Calculated properties

1. Sb2SeTe2 [R3m]: rev-vdW-DF2 energy of formation -0.15 eV per atom
2. MnP-type NiSi [Pnma]: vdW-DF-cx (remark: doubtful: it includes the strain energy of another functional's geometry) energy of formation -0.54 eV per atom [experiment: formation enthalpy = -89.6 kJ/mol (298 K)]
3. TiZrMgO5 [Amm2]: MACE-MPA-0+D3(BJ) (machine-learned potential) energy of formation -3.25 eV per atom
4. Al4GaScIn2O12 [P1]: DFT-PBEsol (remark: doubtful: it relaxed to a cell whose proportions differ from the given one's by over 8%) energy of formation -2.51 eV per atom
5. ScGe2SbSe5 [P3m1], 2D sheet, 1 layer: rev-vdW-DF2 energy of formation -0.61 eV per atom
6. Mo3NbS4Se4 [Pm]: rev-vdW-DF2 energy of formation -0.90 eV per atom
7. pyrite-type palladium diarsenide: MACE-MPA-0 (machine-learned potential) energy of formation -0.32 eV per atom
8. Sn2Rb2O3 [R-3m]: PBE+D3(BJ) energy of formation -1.49 eV per atom
9. zirconium diarsenide [Pnma]: DFT (LDA) (remark: doubtful: it includes the strain energy of another functional's geometry) energy of formation -0.94 eV per atom
10. B2 cobalt aluminide [Pm-3m]: DFT-PBEsol energy of formation -0.61 eV per atom [experiment: formation enthalpy = -26 kcal/mol (298 K)]
11. Cd2ZnMgO4 [Amm2]: SevenNet-l3i5 (machine-learned potential) energy of formation -1.49 eV per atom
12. K4BrCl3 [Im-3m]: DFT-PBEsol energy of formation -1.91 eV per atom
13. In7N2P5 [Cm]: PET-OMAD-S (machine-learned potential) energy of formation -0.06 eV per atom
14. MoTiW2Si8 [P-1]: MACE-MPA-0 (machine-learned potential) energy of formation -0.43 eV per atom
15. Tl3AsSeS2 [Cm]: DFT (r2SCAN) energy of formation -0.40 eV per atom
16. half-Heusler SnAuSc [F-43m]: DFT-PBEsol energy of formation -0.83 eV per atom